Calculated properties

At the GAM level, InGa3AlSb5 (No. 160) (+2% isotropic strain within the (0001) plane) (remark: doubtful: the gap is so narrow that the bands may be crossed or inverted) shows a calculated bandgap energy of 0.04 eV.